Simulation summary

Calculations on the removal of one surface atom as WOCl4(g) on half-monolayer (2×1)-O structure on W(110), with O in threefold-coordinated hollows, after adsorbing Cl at an areal density of 14.2 × 10¹⁴ cm⁻² (in-plane supercell area: 1.13 nm2) with RPBE//r2SCAN+rVV10 (remark: not checked against measurements; a rebuilt layer, which a real surface needn't reach; an upper bound) yield a removal energy (at the easiest site found, with any ligands taken from the surface) of -0.11 eV.

Calculations on the removal of one surface atom as SiCl2(g) on Cl-covered Si(111) at 3.9 Cl atoms/nm², starting from the clean (2×2) reconstruction with adatoms and rest atoms (in-plane supercell area: 1.53 nm2) with rev-vdW-DF2//r2SCAN+rVV10 (remark: not checked against measurements; an upper bound) yield a removal energy (at the easiest site found, with any ligands taken from the surface) of 4.09 eV.

Calculations on the removal of one surface atom as NH3(g) on F/H-terminated GaN(10-10) (F on every top Ga, H on every top N) with 1.0 HF nm⁻² adsorbed (in-plane supercell area: 0.99 nm2) with r2SCAN+rVV10 (remark: not checked against measurements; an upper bound) yield a removal energy (at the easiest site found, with any ligands taken from the surface) of 2.77 eV.

With HSE06//r2SCAN+rVV10, we obtain for the removal of one surface atom as TiF4(g) on clean TiO2-terminated tetragonal SrTiO3(001) surface after substitution of 9.9 O nm⁻² by 2 F each (in-plane supercell area: 1.21 nm2) (remark: not checked against measurements; a rebuilt layer, which a real surface needn't reach; an upper bound; the slab may be too thin) a removal energy (at the easiest site found, with any ligands taken from the surface) of 2.79 eV.

Calculations on the removal of one surface atom as AlCl3(g) on AlN(0001), with OH on three in four of the top Al atoms and H2O on the rest, after adsorbing 6.0 HCl per nm² (1.00 nm² cell) with HSE06//r2SCAN+rVV10 (remark: not checked against measurements; a rebuilt layer, which a real surface needn't reach; an upper bound; the polar slab has an unscreened field; the starting surface has a lower form) yield a removal energy (at the easiest site found, with any ligands taken from the surface) of 2.43 eV.

With r2SCAN+rVV10, we obtain for the removal of one surface atom as CH4(g) on diamond(111), with one H on each top C atom, after adsorbing 2.3 H per nm² (0.88 nm² cell) (remark: not checked against measurements; a rebuilt layer, which a real surface needn't reach; an upper bound) a removal energy (at the easiest site found, with any ligands taken from the surface) of 3.41 eV.

Calculations on the removal of one surface atom as InI(g) on I-covered InP(110) at a coverage of 1.4 I atoms/nm², starting from the clean surface (in-plane supercell area: 1.47 nm2) with rev-vdW-DF2//r2SCAN+rVV10 (remark: not checked against measurements; an upper bound) yield a removal energy (at the easiest site found, with any ligands taken from the surface) of 2.15 eV.

With RPBE//r2SCAN+rVV10, we obtain for the removal of one surface atom as H2O(g) on HBr/MgO(100) (8.5 molecules nm⁻² adsorbed on the clean surface) (in-plane supercell area: 1.41 nm2) (remark: not checked against measurements; a rebuilt layer, which a real surface needn't reach; an upper bound) a removal energy (at the easiest site found, with any ligands taken from the surface) of 1.91 eV.

With rev-vdW-DF2//r2SCAN+rVV10, we obtain for the removal of one surface atom as GaF3(g) on F-covered GaAs(110) at a coverage of 3.0 F atoms/nm², starting from the clean surface (in-plane supercell area: 1.35 nm2) (remark: not checked against measurements; a rebuilt layer, which a real surface needn't reach; an upper bound) a removal energy (at the easiest site found, with any ligands taken from the surface) of 4.28 eV.

With RPBE//r2SCAN+rVV10, we obtain for the removal of one surface atom as RhBr3(g) on Br/Rh(100) with 10.5 Br atoms nm⁻² adsorbed on the originally clean surface (in-plane supercell area: 1.15 nm2) (remark: not checked against measurements; a rebuilt layer, which a real surface needn't reach; an upper bound; r2SCAN+rVV10's magnetism here may be an artefact) a removal energy (at the easiest site found, with any ligands taken from the surface) of 1.36 eV.

With rev-vdW-DF2//r2SCAN+rVV10, we obtain for the removal of one surface atom as SiF4(g) on HF/4H-SiC(11-20) at 7.5 HF nm⁻², from the clean surface (in-plane supercell area: 1.07 nm2) (remark: not checked against measurements; an upper bound) a removal energy (at the easiest site found, with any ligands taken from the surface) of 9.42 eV.

Calculations on the removal of one surface atom as GeI2(g) on germanium (100) surface, initially bare with p(2×2) buckled dimers, with 1.6 × 10¹⁴ I atoms/cm² adsorbed (in-plane supercell area: 1.28 nm2) with rev-vdW-DF2//r2SCAN+rVV10 (remark: not checked against measurements; an upper bound) yield a removal energy (at the easiest site found, with any ligands taken from the surface) of 3.25 eV.

Calculations on the removal of one surface atom as Ti(g) on rearranged bare C54-TiSi2(001) carrying 11.5 adsorbed O per nm² (in-plane supercell area: 1.57 nm2) with RPBE//r2SCAN+rVV10 (remark: not checked against measurements; a rebuilt layer, which a real surface needn't reach; an upper bound; r2SCAN+rVV10's magnetism here may be an artefact) yield a removal energy (at the easiest site found, with any ligands taken from the surface) of 6.19 eV.

Calculations on the removal of one surface atom as TiF4(g) on anatase TiO2(001) fluorinated to 4.7 terminal F per nm², following replacement of 3.1 O per nm² with 2 F apiece (in-plane supercell area: 1.28 nm2) with RPBE//r2SCAN+rVV10 (remark: not checked against measurements; a rebuilt layer, which a real surface needn't reach; an upper bound) yield a removal energy (at the easiest site found, with any ligands taken from the surface) of 0.90 eV.

Calculations on the removal of one surface atom as ZrBr4(g) on Br-covered ZrN(100) at a coverage of 9.5 Br atoms/nm², starting from the clean surface (in-plane supercell area: 0.84 nm2) with rev-vdW-DF2//r2SCAN+rVV10 (remark: not checked against measurements; an upper bound) yield a removal energy (at the easiest site found, with any ligands taken from the surface) of 2.75 eV.

With r2SCAN+rVV10, we obtain for the removal of one surface atom as H2O(g) on rearranged hydroxyl-terminated (OH) hexagonal La2O3(0001) slab after HF adsorption at 5.0 molecules nm⁻² (in-plane supercell area: 1.20 nm2) (remark: not checked against measurements; a rebuilt layer, which a real surface needn't reach; an upper bound) a removal energy (at the easiest site found, with any ligands taken from the surface) of 1.80 eV.

Calculations on the removal of one surface atom as H2O(g) on rearranged form of bare monoclinic ZrO2(001), after adsorbing 2.8 HCl per nm² (1.07 nm² cell) with HSE06//r2SCAN+rVV10 (remark: not checked against measurements; a rebuilt layer, which a real surface needn't reach; an upper bound) yield a removal energy (at the easiest site found, with any ligands taken from the surface) of 1.67 eV.

With HSE06//r2SCAN+rVV10, we obtain for the removal of one surface atom as H2O(g) on amorphous Ta2O5 with OH (rearranged, 4.7 HCl adsorbed per nm²) (in-plane supercell area: 1.27 nm2) (remark: not checked against measurements; a rebuilt layer, which a real surface needn't reach; an upper bound; one patch of a glass that a learned potential made; the starting surface has a lower form) a removal energy (at the easiest site found, with any ligands taken from the surface) of 0.58 eV.

With RPBE//r2SCAN+rVV10, we obtain for the removal of one surface atom as AuI(g) on I/Au(100) with 0.7 I atoms nm⁻² adsorbed on the originally clean surface (in-plane supercell area: 1.34 nm2) (remark: not checked against measurements; an upper bound) a removal energy (at the easiest site found, with any ligands taken from the surface) of 2.17 eV.

With RPBE//r2SCAN+rVV10, we obtain for the removal of one surface atom as HfF(g) on initially bare HfN(100), after adsorbing 4.9 F per nm² (0.81 nm² cell) (remark: not checked against measurements; an upper bound; r2SCAN+rVV10's magnetism here may be an artefact) a removal energy (at the easiest site found, with any ligands taken from the surface) of 6.34 eV.

With HSE06//r2SCAN+rVV10, we obtain for the removal of one surface atom as GaCl3(g) on initially bare In0.5Ga0.5As(110), after adsorbing 5.5 Cl per nm² (1.46 nm² cell) (remark: not checked against measurements; a rebuilt layer, which a real surface needn't reach; an upper bound; the alloy is an ordered stand-in) a removal energy (at the easiest site found, with any ligands taken from the surface) of 1.78 eV.

With RPBE//r2SCAN+rVV10, we obtain for the removal of one surface atom as CuBr(g) on Br/Cu(111) with 18.2 Br atoms nm⁻² adsorbed on the originally clean surface (in-plane supercell area: 0.66 nm2) (remark: not checked against measurements; a lower structure may exist; a rebuilt layer, which a real surface needn't reach; an upper bound; r2SCAN+rVV10's magnetism here may be an artefact) a removal energy (at the easiest site found, with any ligands taken from the surface) of 0.47 eV.

With rev-vdW-DF2//r2SCAN+rVV10, we obtain for the removal of one surface atom as Nb(g) on N/Nb(110) with 4.3 N atoms nm⁻² adsorbed on the originally clean surface (in-plane supercell area: 0.92 nm2) (remark: not checked against measurements; an upper bound) a removal energy (at the easiest site found, with any ligands taken from the surface) of 8.53 eV.

Calculations on the removal of one surface atom as NH3(g) on initially bare β-Si3N4(10-10), after adsorbing 4.5 H per nm² (1.32 nm² cell) with rev-vdW-DF2//r2SCAN+rVV10 (remark: not checked against measurements; a rebuilt layer, which a real surface needn't reach; an upper bound) yield a removal energy (at the easiest site found, with any ligands taken from the surface) of 4.85 eV.